## Ta3TiC3Si(010) surface (space group Cm), slab thickness = 4.6 Å
DFT-PBEsol results
E_surf: 3.3 J/m^2